First-principles data

Crystal & Symmetry & Case & Functional & Remark & Result \\
\hline
zirconium on the silicon site near the interface of o-Hf$_{0.5}$Zr$_{0.5}$O$_2$(100) on a-SiO$_2$ & - & 1.1 Å into the amorphous SiO2 from interface 1, at a site bonded to 4 O & TASK & one site in one model; the same calculation in HSE06 missed its lab check & transition level above valence band of orthorhombic Hf0.5Zr0.5O2 (0/-1) 5.06 eV \\
amorphous In-Ga-Zn oxide (In:Ga:Zn = 1:1:4) & - & Zn atom (bonded to 4 O; 3.44 Å from the defect) at an O vacancy with one H 3.8 Å away (charge -1; as H on metal; the missing O was bonded to 1 In, 1 Ga and 2 Zn; the metals nearest to the vacant site are Zn at 1.6 Å, In at 1.6 Å, Zn at 2.1 Å, Zn at 2.4 Å and Ga at 2.9 Å) & LAK on r2SCAN geometries & such values missed their lab check; a learned potential made the glass; it may ionize in a larger cell; metals trap two of the electrons, and in HSE06 such forms are almost never as stable as charge +1; the sign means little, as η is near 1 & quadrupole coupling C_Q of ⁶⁷Zn -23.8 MHz \\
wurtzite aluminum nitride & - & defect pair of a Ga-on-Al substitution and a Be-on-Al substitution ($\mathrm{Ga_{Al}}$–$\mathrm{Be_{Al}}$), charge -1 & r2SCAN meta-GGA & such values missed their lab check & initial-state N 1s binding-energy shift from the perfect crystal (one atom 1.1 Å from the defect's centre) -0.66 eV; initial-state N 1s binding-energy shift from the perfect crystal (one atom 2.1 Å from the defect's centre) -0.43 eV; initial-state N 1s binding-energy shift from the perfect crystal (mean over 2 atoms 2.4 Å from the defect's centre) -0.91 eV; initial-state N 1s binding-energy shift from the perfect crystal (mean over 2 atoms 3.1 Å from the defect's centre) -0.26 eV; initial-state N 1s binding-energy shift from the perfect crystal (one atom 3.2 Å from the defect's centre) -0.95 eV \\
H_i in a-In-Sn-Zn-O (In:Sn:Zn = 4:1:1) & - & charge -1, as a hydroxyl whose O is bonded to In at 2.18 Å, In at 2.19 Å, with the next O 1.64 Å from H & r2SCAN meta-GGA & a learned potential made the glass; this method's wavenumbers just missed their lab check & harmonic O-H stretch wavenumber 3064 cm-1; O-H bond length 0.998 Å; Bader charge of H 0.62 e \\
adsorbed niobium cluster of 3 atoms on clean MgO(100) & - & lowest form found, unreacted with the surface & rev-vdW-DF2 & the same calculation in r2SCAN+rVV10 missed its lab check & binding energy per atom against isolated adatoms (positive if bound) 2.44 eV; energy to detach one atom as an isolated adatom 2.99 eV; energy per atom relative to the bulk metal 3.25 eV \\
the reaction Al(C2H5)3* → Al(C2H5)2* + C2H5* on Al/Rh-terminated RhAl(110) precovered with 9.9 F per nm² & - & 1.01 nm² cell & harmonic transition-state theory on optB88-vdW//rev-vdW-DF2 & the same calculation in rev-vdW-DF2 missed its lab check on clean surfaces' barriers; the layer has a lower arrangement that the search missed; the surface itself rearranges; counts from the reactant's rearranged layer; the top may be too high, as its layer is in a higher form than the reactant's; the search may have missed a lower arrangement of the layer; may include a further rebuilding of the surface; any barrier to entering the layer is left out; may be too fast, as any rise to the separated fragments isn't counted & log10 of the reaction probability per collision from the gas (300 °C, if the layer doesn't block it) 0.0 \\
the reaction AlH(CH3)2I* → AlH(CH3)2* + I* on Al/Cu-terminated θ-CuAl2(101) & - & - & harmonic transition-state theory on optB88-vdW//rev-vdW-DF2 & the same calculation in rev-vdW-DF2 missed its lab check on barriers; the barrier may be far too high, as the path may not begin at the reactant's lowest pose & log10 of the backward rate constant in s⁻¹ (300 °C, per site at unit coverages) 9.1 \\
In solute at the Σ19 (116)/[1$\bar{1}$0] symmetrical tilt grain boundary of bcc Mo & - & one solute atom per 0.61 nm² & r2SCAN meta-GGA & this method missed its lab check & segregation energy from a substitutional site in bulk Mo (negative if bound) (most stable site) -1.33 eV \\
2nd TS of Si-O scission in SiO$_2$ wet etching (etchant HF, water solvent, cluster model Si(OH)F$_2$-OSiH$_3$) & - & 4 further explicit waters, etchant at 1 mol/L, associative path; at this point: Si-O breaks and H transfer & B3LYP-D4/C-PCM & - & Si-O distance (bond to the leaving group) 2.494 Å; magnitude of the imaginary frequency 91 cm-1 \\
α-cristobalite SiO2(101) with 4.9 single silanols per nm² & - & band of the Si-O stretch of OH bonded to Si (mixed with the bend of OH bonded to Si; motion of the slab's own bonds; 5 modes per cell) at the reacting site before the step O-SiMe3* + ZrCl4 → O-ZrCl3* + SiMe3Cl (earlier: SiMe3(NMe2) binds at O-H and loses NMe2 as HNMe2), 1.6 nm² cell & r2SCAN+rVV10 & not checked against measurements & infrared intensity (per cell, field normal to the surface) 430 km/mol \\
clean (110) face of InSb & - & reaction Ga(C2H5)3(g) → Ga(C2H5)2* + C2H5* (dissociative adsorption; Ga(C2H5)2 goes to the Sb atom and C2H5 to the In atom) at two bonded surface atoms (bare In and bare Sb), 1.80 nm² cell & transition-state theory on rev-vdW-DF2//r2SCAN+rVV10 & r2SCAN+rVV10 missed its lab check on barriers & log10 of the rate constant of crossing the barrier in s⁻¹ (from the adsorbed state, 300 °C) 9.4; log10 of the rate constant of crossing the barrier in s⁻¹ (from the adsorbed state, 400 °C) 9.8; log10 of the rate constant of crossing the barrier in s⁻¹ (from the adsorbed state, 500 °C) 10.1 \\
4H-silicon carbide & - & defect pair of a Sc-on-Si substitution and a Be-on-Si substitution ($\mathrm{Sc_{Si}}$–$\mathrm{Be_{Si}}$), 4H polytype, charge 0, spin 1/2, on the quasi-cubic site of Si and the quasi-cubic site of Si, about C1 symmetry, nucleus: Si with 4 C at 1.85 to 1.90 Å, 4.01 Å from the atom with the most spin, mean of 2 alike & DD-PBE0 on HSE06 geometries & the isotropic part lacks core polarization & isotropic ²⁹Si hyperfine coupling a -13.4 MHz; axial ²⁹Si hyperfine coupling b (A∥ = a + 2b) -1.57 MHz \\
Si–O bond-breaking step in the wet etching of SiO$_2$ (modeled by the Si(OSiH$_3$)$_3$-OSiH$_3$ cluster) by aqueous HF with H$_3$PO$_4$ & - & 3 further explicit waters, etchant at 1 mol/L, its parts already together, associative path & ωB97M-V/SMD//B3LYP-D4 & this method missed its lab check & electronic energy of the product complex relative to the separated reactants -53.2 kJ/mol \\
amorphous InGaZnO$_4$ with 6.9×10¹⁴ OH/cm² & - & reaction O-H* + Si2Cl6 → O-Si(SiCl3)Cl2* + HCl (first ligand exchange; SiCl3 = trichlorosilyl), 1.16 nm² cell & rev-vdW-DF2//r2SCAN+rVV10 & r2SCAN+rVV10 missed its lab check on barriers; a barrierless path may exist; a higher saddle may lie on the way; a lower path may exist; a more strongly bound state lies off this path; one patch of a glass that a learned potential made & activation barrier (from the adsorbed state) 0.66 eV; overall barrier (largest rise from any state to a later one, desorption included) 0.66 eV \\
gas-phase reaction Ag(iPr-amd) → Ag + iPr-amd & - & iPr-amd: N,N'-diisopropylacetamidinato & a collision-limit estimate on ωB97M(2)//PBE0-D3(BJ) & not checked against measurements & log10 of an upper bound on the high-pressure rate constant in s⁻¹ (300 °C) -1.9; log10 of an upper bound on the high-pressure rate constant in s⁻¹ (400 °C) 0.9 \\
Li-doped CdTe (F-43m, 2.3×10²⁰ cm⁻³, 1.56% of Cd sites substituted) & - & periodic array of neutral dopants, at the undoped r2SCAN+rVV10 lattice, no spin-orbit coupling & r2SCAN meta-GGA & not checked against measurements & Fermi level below the valence band edge (undoped host with as many holes in jellium) 0.081 eV \\
cubic scandium(III) oxide & Ia$\bar{3}$ & defect pair of an O-site vacancy and an Al-on-Sc substitution ($\mathrm{V_{O}}$–$\mathrm{Al_{Sc}}$), in its lowest form at each charge & r2SCAN meta-GGA & not checked against measurements & transition level above valence band (+1/0) 3.65 eV; pressure coefficient of the transition level's height above the valence band (+1/0) -3 meV/GPa; pressure coefficient of the transition level's depth below the conduction band (+1/0) 11 meV/GPa \\
amorphous mixed oxide of indium, gallium and zinc in the atomic proportions 1:3:2 & - & Ga atom (bonded to 4 O; 3.47 Å from the defect) at interstitial H (charge +1; as a hydroxyl; nearest metals Zn at 2.5 Å, Zn at 2.5 Å, In at 2.6 Å, In at 2.7 Å and In at 2.8 Å) & r2SCAN meta-GGA & such values missed their lab check; a learned potential made the glass & quadrupole coupling C_Q of ⁷¹Ga 11.1 MHz; field-gradient asymmetry η 0.42 \\
splitting of adsorbed SiHBr into adsorbed SiBr and one hydrogen adatom on the silicon-terminated (210) face of HfSi (axis lengths b < c < a) & - & - & harmonic transition-state theory on r2SCAN+rVV10//rev-vdW-DF2 & the same calculation in rev-vdW-DF2 missed its lab check on barriers & log10 of the forward rate constant in s⁻¹ (200 °C) 7.9; log10 of the forward rate constant in s⁻¹ (300 °C) 8.8; log10 of the forward rate constant in s⁻¹ (400 °C) 9.5; log10 of the backward rate constant in s⁻¹ (300 °C, per site at unit coverages) 10.8 \\
amorphous In-Ga oxide (In:Ga = 1:2) & - & O atom (of a hydroxyl; neighbours In at 2.13 Å (which has 6 O), In at 2.17 Å (6 O); H at 0.980 Å; 0.98 Å from the defect) at interstitial H (charge +1; as a hydroxyl; nearest metals Ga at 2.4 Å, In at 2.5 Å, Ga at 2.6 Å, In at 2.7 Å and Ga at 2.8 Å), 1 eV broadening, energy scale calibrated to ZnO's measured peak & LAK with a full core hole on r2SCAN geometries & such values missed their lab check; a learned potential made the glass & onset of the O K-edge absorption (where the cross-section reaches 0.25 Mb) 533.23 eV; centroid of the O K-edge absorption (over 528 to 548 eV) 539.10 eV; peak energy of the O K-edge absorption (1st of 2 peaks) 536.1 eV; peak energy of the O K-edge absorption (2nd of 2 peaks) 538.8 eV \\
amorphous In-Zn oxide (In:Zn = 1:5) & - & O atom (bonded to 1 In and 3 Zn; 3.14 Å from the defect) at an O vacancy holding two H (charge 0; as two H on metals; the missing O was bonded to 2 In and 2 Zn; nearest metals Zn at 2.1 Å, Zn at 2.1 Å, In at 2.2 Å, In at 2.8 Å and Zn at 3.2 Å) & r2SCAN meta-GGA & not checked against measurements; a learned potential made the glass; with the core hole its sign may differ & initial-state O 1s binding-energy shift (relative to its element's mean in the defect-free film) -0.20 eV; initial-state O 1s binding-energy shift (relative to the same atom without the defect) -0.17 eV \\
product complex of the gas-phase protolysis Rh(hfac)(CO)2 + HCl → RhCl(CO)2 + Hhfac & - & singlet; Hhfac: hexafluoroacetylacetone (enol), hfac: hexafluoroacetylacetonate & ωB97X-D3(BJ) & - & Rh-O distance (bond that the reaction breaks) 2.12 Å; Rh-O Mayer bond order (bond that the reaction breaks) 0.14; H-Cl distance (bond that the reaction breaks) 2.19 Å; H-Cl Mayer bond order (bond that the reaction breaks) 0.15; Rh-Cl distance (bond that the reaction forms) 2.33 Å; Rh-Cl Mayer bond order (bond that the reaction forms) 0.67 \\
AlI$_2$* + CuCl* → AlClI$_2$* + Cu* step on the (001) facet of the η2 phase of CuAl with Al/Cu termination, Miller indices referred to axes b < c < a & - & - & RPBE//rev-vdW-DF2 & - & activation barrier from the separately adsorbed reactants 0.34 eV \\
niobium arsenide & I4$_1$md & freestanding 2.95 nm thick membrane with (001) surface orientation, made, 20 atomic layers, unlike faces with the top one Nb-terminated, with 8.3 H atoms/nm² adsorbed in an ordered layer on the top face & PBEsol on rescaled r2SCAN geometries & functionals differ widely on its moments & largest atomic magnetic moment 0.00 μB \\
the reaction TiI4(g) + 4 SiH3CH3(g) → TiSi2(s) + 2 SiI2(g) + 4 H2(g) + 4 CH4(g) & - & - & optB88-vdW//rev-vdW-DF2 & this method missed its lab check, putting depositions too far uphill & electronic reaction energy 1.84 eV; reaction free energy with each gas at 1 bar (200 °C) -0.87 eV; reaction free energy with each gas at 1 bar (300 °C) -1.42 eV; reaction free energy with each gas at 1 bar (400 °C) -1.97 eV \\
tungsten vacancy near the interface of amorphous Al$_2$O$_3$ on monolayer WSe$_2$ & - & 3.2 Å into the monolayer WSe2 from interface 2, at a site bonded to 6 Se & TASK & one site in one model; one charge is only metastable; the same calculation in HSE06 missed its lab check & transition level above valence band of monolayer WSe2 (+1/0) -0.54 eV \\
amorphous In-Ga-Zn oxide (In:Ga:Zn = 1:3:6) & - & Zn atom (bonded to 4 O; 2.53 Å from the defect) at an O vacancy holding two H (charge +2; as one H on metal and a hydroxyl; the missing O was bonded to 1 Ga and 3 Zn; nearest metals Ga at 1.6 Å, Zn at 2.1 Å, Zn at 2.1 Å, Zn at 2.6 Å and In at 3.4 Å) & HSE06 on r2SCAN geometries & such values missed their lab check; a learned potential made the glass & quadrupole coupling C_Q of ⁶⁷Zn -29.2 MHz \\
amorphous Si$_3$N$_4$ with NH$_2$ and NH surface densities of 4.3 and 4.3 nm⁻² & - & etch step (*N)3Si(OH) + H2O(g) + H2O(g) → (*N)2Si(OH)2 + *NH + H2O(g) (H2O breaking the Si-N back bond, with a second H2O as the proton's relay), at the Si that starts bonded to O at 1.65, N at 1.74, N at 1.75 and N at 1.77 Å, whose 1.75 Å bond breaks, 1.16 nm² cell & r2SCAN+rVV10 & one patch of a glass that a learned potential made; one site of one small amorphous model; the surface is metastable, as it has a lower form & zero-point correction to the activation barrier (from the adsorbed state) -0.08 eV; zero-point correction to the transition-state energy (relative to the separated reactants) 0.12 eV; zero-point correction to the co-adsorption energy of both molecules before reaction 0.20 eV \\
amorphous mixed oxide of indium, gallium and zinc in the atomic proportions 2:1:3 & - & In atom (with a share of the trapped electrons; neighbours O at 2.11, 2.19, 2.26 and 2.57 Å; nearest metal Zn at 2.57 Å; 1.8 Å from the defect) at an O vacancy holding one H (charge -1; as H on metal; the missing O was bonded to 1 In and 2 Zn; nearest metals Zn at 1.2 Å, In at 1.8 Å, Zn at 2.0 Å, Zn at 3.2 Å and Zn at 3.3 Å) & r2SCAN ΔSCF & not checked against measurements; a learned potential made the glass; it may ionize in a larger cell; metals trap two of the electrons, and in HSE06 such forms are almost never as stable as charge +1; without the cell's charged background, about 0.2 eV higher per unit of positive charge & core-level In 3d binding-energy shift (relative to its element's mean in the defect-free film) -0.59 eV \\
SiHCl$_3$* → SiHCl$_2$* + Cl* on TaSi$_2$(10$\bar{1}$2), Si-terminated, 3.9 N(CH$_3$)$_2$ nm⁻² precoverage & - & 1.53 nm² cell & optB88-vdW//rev-vdW-DF2 & the same calculation in rev-vdW-DF2 missed its lab check on clean surfaces' barriers; the barrier may be too low, as DFT didn't follow the whole path & activation barrier from the adsorbed reactant 1.12 eV; energy of the transition state relative to the gas-phase reactant 0.64 eV \\
AlCl₃ on the Al-terminated (110) surface of Al₃Ta precovered with 8.6 F/nm² & - & 1.4 nm² surface supercell & rev-vdW-DF2 & the surface itself rearranges & net Bader charge on the adsorbate 0.00 e; work function change on adsorption 0.27 eV; highest harmonic wavenumber of the adsorbate 585 cm-1 \\
Si dangling bond with three N back-bonds plus an added S atom near the interface between Si$_3$N$_4$ and the polar faces of GaN & - & 1.0 Å into the amorphous Si3N4 from interface 2, the N face, (000-1), of GaN against Si3N4 & r2SCAN meta-GGA & one site in one model; a metastable level in HSE06; a lower structure may be missing; the passivant also bonds to other atoms; its rebonding leaves an atom further out short of a bond; involves a charge at which the stack's own anions bond to each other; the same calculation in HSE06 missed its lab check & transition level above valence band of GaN (+1/0) 1.65 eV \\